## NaNbO3 (R3m, #160), +6.75% shear deformation between [1-100] and [11-20]
GLLB-SC results
remark: doubtful: the cells may differ in a second way, such as a distortion that only some of them made, so their differences needn't come from the stated change
effective mass of electrons: 0.61 m_0